Computed values

r2SCAN-D4//ωB97X-D3(BJ) gives the gas-phase dissociative ionization e⁻ + CuH(acac) → CuH⁺ + acac + 2 e⁻ (acac: acetylacetonato) (remark: not checked against measurements) a thermochemical onset at 0 K of 12.39 eV.
transition-state theory on HSE06-D3(BJ)//r2SCAN+rVV10 gives the reaction [C4H9O3P]H* + HfCl4 → [C4H9O3P]HfCl3* + HCl at a full inhibitor layer of butylphosphonic acid (bound by BuPO3H2 + OH* → PC4H10O3* + H2O; 3.4 per nm²) on a-MoO3 surface (4.1 OH nm⁻²) representing the native oxide of molybdenum (1.46 nm² cell, gas at 10 Pa) (remark: not checked against measurements; a structure isn't fully relaxed; from a constrained structure, not a true saddle; one patch of a glass that a learned potential made; with estimated vibrations) an Arrhenius activation energy of the reaction from the adsorbed state at 250 °C of 0.36 eV and a log10 of the rate constant from the adsorbed state in s⁻¹ at 250 °C of 9.7.
r2SCAN+rVV10 gives an M-phase (P21/c) HfO2 (100) film with 6 layers of metal ions and vacuum on both sides (with 3 H2O taken up on each face per 27 Å² cell) (remark: not checked against measurements; some molecules are loosely bound and turn easily; sensitive to the arrangement of H) a mean Bader charge of H2O bound to no cations (at the face with the lower vacuum level) of 0.00 e.
harmonic transition-state theory on optB88-vdW//rev-vdW-DF2 predicts that the surface reaction Al(CH3)2Cl(ads) + IrF6(ads) → Al(CH3)2ClF(ads) + IrF5(ads) on Al/Ir-terminated IrAl(110) (remark: the same calculation in rev-vdW-DF2 missed its lab check on barriers; the surface itself rearranges; further bonds break past the saddle) has a log10(k_f/s⁻¹) at 200 °C, per site at unit coverages of 8.1, a log10(k_f/s⁻¹) at 300 °C, per site at unit coverages of 8.9 and a log10(k_f/s⁻¹) at 400 °C, per site at unit coverages of 9.5.
ωB97M-V/SMD//B3LYP-D4 with no outer waters gives aqueous [SnF2(OH)3(H2O)]⁻ (octahedral, singlet) a Wiberg bond order of the Sn–F bond of 0.43, a minimum tin–hydroxide Wiberg bond index of 0.58, a WBI_max(Sn–OH) of 0.59 and a Sn–OH2 Wiberg bond index of 0.24.
r2SCAN gives H on C's site in 4H-SiC (P63mc) (4H polytype, quasi-cubic (k) C site, charge +1, H relaxed off the site) a distance r(H–Si) to the nearest Si (counting atoms neighbouring H or its initial position) of 1.54 Å, a H–Si stretching force constant for the nearest Si among the neighbors of H and of its initial site of 7.2 eV/Å², a H–Si distance for the 2nd nearest Si atom among the neighbors of H and of its initial site of 1.78 Å, a spring constant for stretching between hydrogen and the 2nd closest silicon atom adjacent to it or to its initial position of -1.1 eV/Å², a d(H–C) for the 2 closest C neighboring H or its starting site of 2.47 Å and a longitudinal force constant between H and each of the 2 nearest C atoms neighboring it or its starting site of 2.5 eV/Å².
r2SCAN gives a suspended (0001)-oriented film, 1.51 nm in thickness, of osmium (P6_3/mmc, no. 194) (7 atomic layers, 300 K, current along [11-20]) (remark: not checked against measurements) a ballistic conductance per unit width G/W of 26.7 G₀/nm, a G_ballistic/A of 1.37 ×10¹⁵ S/m², a (G_bal/A)/(G_bal/A)_bulk of 1.16 and a σ/σ_bulk in the constant relaxation time approximation with τ = τ_bulk of 1.02.
r2SCAN+rVV10 gives pseudomorphic V on single-layer WS2 (1 monolayer) an E_vac − E_F of 3.90 eV, a min. distance, first deposited layer to substrate sulfur atoms of 2.30 Å, a net atomic charge from Bader analysis, per first-layer atom of 0.72 e, a top-layer spin magnetic moment per atom (Hirshfeld, absolute value) of 2.26 Bohr magnetons and a top-layer d-band center, ε_d − E_F of 0.33 eV.
LDA gives non-polar Pbcn-phase HfO2:Sn (6.25% cation-site substitution) with uncompensated vacancies on 1.56% of the O sites (stress-free, one quasi-random Hf30Sn2O63 cell) (remark: not checked against measurements) a computed band gap (counting any defect levels) of 3.00 eV.
binary-encounter-Bethe (BEB) theory on Hartree-Fock orbitals with an ωB97M-V threshold gives gaseous BMe2F (name: fluorodimethylborane) (remark: not checked against measurements) a total ionisation cross section σ_ion for 12 eV electrons of 0.0712 Å², a total ionisation cross section σ_ion for 15 eV electrons of 0.397 Å², a total ionisation cross section σ_ion for 20 eV electrons of 2.04 Å², a total ionisation cross section σ_ion for 30 eV electrons of 4.84 Å², a total ionisation cross section σ_ion for 50 eV electrons of 7.41 Å² and a total ionisation cross section σ_ion for 70 eV electrons of 8.14 Å².
optB88-vdW//r2SCAN+rVV10 predicts that the reaction N-H* + AlH3(NMe3) → N-AlH2(NMe3)* + H2 (AlH3(NMe3) = trihydrido(trimethylamine)aluminium) on amorphous Si3N4 with 4.3 NH2 and 4.3 NH per nm² (1.16 nm² cell) (remark: r2SCAN+rVV10 missed its lab check on barriers; its edge-sharing tetrahedra may be unusually reactive; one patch of a glass that a learned potential made; the slab has a lower form) has an activation barrier from the adsorbed state of 1.35 eV and a transition-state energy referenced to the reactants at infinite separation of 0.20 eV.
B2GP-PLYP-D3(BJ)//ωB97X-D3(BJ) gives the gas-phase ion-pair dissociation e⁻ + MoO2F2 → MoOF2⁺ + O⁻ + e⁻ (remark: not checked against measurements) a thermochemical onset at 0 K of 14.66 eV.